Calculations on Ba3Sc4O9 (space group R-3m) with MACE-MPA-0+D3(BJ) (machine-learned potential) yield a B_0 of 126 GPa.
With r2SCAN+SOC, we obtain for the (100) surface of Pt2Sn (space group I4/mmm) (5.9 Å film) a mean density of states in a window of roughly ±0.2 eV centred on E_F of 0.499 states/eV per atom.
Calculations on a neutral Cu interstitial in Sc3GaAl4N8 (space group Cm) (32-atom cell) with r2SCAN meta-GGA yield a maximum host-atom displacement of 0.585 Å.
Calculations on CdZn3STe3 (space group Amm2) with DFT (PBEsol) yield an average volume per atom of 27 Å³ per atom.
Calculations on the InGa4As4Sb(100) surface (space group Imm2) (slab thickness = 4.1 Å) with N12 yield an EA of 3.6 eV.
Calculations on Pb substituting for In (site 2 of 2) in RbScIn2Cl6 (space group R3) (1 in 6) with PBEsol+SOC (remark: doubtful: the moment doesn't fit the electron count, so bands are partly filled on this k-mesh) yield a total magnetization of the cell of 0.511 μ_B, a largest local magnetic moment (spin contribution) of 0.159 μ_B and a largest orbital moment magnitude on any atom of 0.088 μ_B.
Calculations on CoPTe (space group Pmn2_1) with r2SCAN meta-GGA yield a unit-cell edge length a of 3.649 Å, a length of lattice vector b of 4.801 Å, a unit-cell edge length c of 5.838 Å, a ρ of 7.062 g/cm3, an average nearest-neighbour interatomic distance of 2.354 Å and a closest atom–atom distance of 2.282 Å.
With r2SCAN meta-GGA, we obtain for Mo substituting for Hf (MoHf) (8-fold site) in Hf5Si3 (space group P-31m) (1-in-30 replacement) a unit-cell edge length a of 7.846 Å, a unit-cell edge length c of 5.455 Å, an average distance from the impurity site to the 8 nearest atoms of 2.708 Å and a relative change in volume per atom of -0.868 %.
With r2SCAN meta-GGA, we obtain for Re substituting for Zn in zinc-blende ZnS (space group F-43m) (12.5% Re) a calculated maximum bandgap in the neighbourhood of the Fermi energy of 1.272 eV and a calculated occupied-unoccupied gap of 0.000 eV. When undoped ZnS (sphalerite, F-43m) is measured, the band gap is 3.6 eV.
Calculations on a neutral P vacancy (next to 6 Hf and 3 Rh) in HfRhP (space group P31m) (27-atom cell) with HSE06 hybrid DFT yield a mean density of states in a window of roughly ±0.4 eV centred on E_F of 0.366 states/eV per atom.
Calculations on Zr4Fe3RuCo16 (space group P-43m) with SOGGA11 (remark: doubtful: it includes the strain energy of another functional's geometry) yield a formation energy per atom of -0.2 eV atom⁻¹.
With HSE06 hybrid DFT, we obtain for a neutral Cu-on-Ga antisite in AuCu5Ga2 (space group I4/mmm) (32-atom cell, from the pure elements) (remark: doubtful: it includes the strain energy of another functional's geometry) an E_form of 0.2 eV.
With DFT (PBEsol), we obtain for the ScMn2Al5(100) surface (space group I4/mmm) (slab thickness = 9.8 Å) a surface energy γ of 1.9 J m-2.
Calculations on a neutral Al-on-Sb antisite (site 1 of 2) in Al2PSb (space group R3m) (72-atom cell, from the pure elements) with r2SCAN meta-GGA (remark: doubtful) yield an E_form of 2.2 eV.
With HSE06 hybrid DFT, we obtain for Na4MgSi2Se6 (space group C2) a formation energy per atom of -1.1 eV atom⁻¹.
Calculations on a sheet of HfTiS4 (space group C2/m) (2L) with r2SCAN+D3(BJ) yield a cleaving energy of 0.4 J m-2.
Calculations on Mg2Si (space group P4/nmm) with r2SCAN meta-GGA (remark: doubtful) yield a mean density of states in a window of roughly ±0.4 eV centred on E_F of 0.228 states/eV per atom.
Calculations on a neutral Mo monovacancy (VMo) (site 3 of 4) in W11Mo5 (space group Pm) (supercell of 32 atoms, under tungsten-rich conditions) with r2SCAN meta-GGA yield an E_form of 3.6 eV.
Calculations on a neutral La self-interstitial (La_{i}) in LaAu6Si2 (space group P4/mmm) (36-atom simulation cell) with BEEF-vdW yield a mean density of states in a window of roughly ±0.4 eV centred on E_F of 0.362 states/eV per atom.
Calculations on the Ta5W(010) surface (space group Cmmm) (slab thickness = 20.8 Å) with r2SCAN meta-GGA yield an average nearest-neighbour interatomic distance of 2.788 Å, a slab thickness between the outermost nuclei of 18.50 Å and a closest atom–atom distance of 2.733 Å.
With DFT (PBEsol), we obtain for a neutral K monovacancy (VK) in KCuH2 (space group C2/m) (32-atom supercell, elemental reference states) an E_form of 1.7 eV.
With DFT (PBEsol), we obtain for MnCoPt6Pd2Ni2 (space group Pm) a calculated energy band gap of 0.0 eV.
Calculations on a neutral Co-on-Fe antisite defect (CoFe) (next to 3 Co, 7 Fe and 4 Ge) in Fe4CoGe2 (space group R-3m) (28-atom supercell, elemental reference states) with HSE06 hybrid DFT (remark: doubtful: it includes the strain energy of another functional's geometry) yield an E_form of -0.4 eV.
Calculations on Sn substituting for Ti (SnTi) (14-fold site) in Ti6In2N (space group P4/mmm) (4.17% Sn substitution) with r2SCAN meta-GGA yield a unit-cell edge length a of 4.222 Å, a unit-cell edge length c of 8.274 Å, an average distance from the impurity site to the 2 nearest atoms of 2.284 Å and a relative change in volume per atom of 1.822 %.
With GAM, we obtain for H3CdSI3 (space group P1) an effective mass of electrons of 0.29 m0.
With r2SCAN meta-GGA, we obtain for In2Ga4As5Sb (space group C2) a unit-cell edge length a of 17.59 Å, a length of lattice vector b of 5.909 Å and a unit-cell edge length c of 5.895 Å.
Calculations on the ZrHgS2(100) surface (space group C2/c) (slab thickness = 12.4 Å) with BLYP (remark: doubtful: it includes the strain energy of another functional's geometry) yield a surface energy γ of 0.4 J m-2.
Calculations on Ga4Al2P3Sb2As (space group R3) with r2SCAN meta-GGA yield an effective mass of electrons of 0.20 m0.
Calculations on La2Zn2SiGe (space group C2/m) with r2SCAN meta-GGA yield a formation energy per atom of -0.8 eV atom⁻¹.
With DFT-LDA, we obtain for a neutral Cu-on-Sb antisite defect (CuSb) (site 1 of 3) in Cu11Sb3 (space group Pm) (28-atom simulation cell) a mean density of states in a window of roughly ±0.4 eV centred on E_F of 0.277 states/eV per atom.
With MS0, we obtain for HfSn7B4N4 (space group Cm) (remark: doubtful: it includes the strain energy of another functional's geometry) a mixing energy relative to Hf2BN and Sn2BN in the Cmcm structure of -46.04 meV per atom.
With DD-r2SCANH, we obtain for CuC2N3 (space group Cmcm) a calculated maximum bandgap in the neighbourhood of the Fermi energy of 4.228 eV and a calculated occupied-unoccupied gap of 4.228 eV.